## Si-doped tetragonal HfO2 (P42/nmc) with 6.25% of the cation sites substituted, clamped to the polar phase's (001) plane at -2% biaxial strain, in its own lowest orientation, one quasi-random Hf30Si2O64 cell
DFT-LDA results
remark: not checked against measurements; the tetragonal cell is distorted, and is tetragonal only on average
smallest pseudocubic lattice constant: 4.849 angstrom
intermediate-length cell edge in the pseudocubic setting: 5.103 angstrom
largest of the three pseudocubic cell lengths: 5.171 angstrom

## monoclinic (P21/c) HfO2 with Ca on 3.12% of the cation sites and compensating vacancies on 1.56% of the O sites, clamped to the polar phase's (001) plane at +2% biaxial strain, in its own lowest orientation, one quasi-random Hf31CaO63 cell
GGA-PBEsol results
remark: not checked against measurements
smallest pseudocubic lattice constant: 5.122 angstrom
intermediate-length cell edge in the pseudocubic setting: 5.127 angstrom
largest of the three pseudocubic cell lengths: 5.337 angstrom